We ran r2SCAN with HSE06 band edges on antimony incorporated on the tin sublattice in cubic Ba2 O6 Sn1 Ti1 [Fm-3m] and found that its number of unpaired electrons in the +1 charge state is 0.00 and its number of unpaired electrons in the 0 charge state is 1.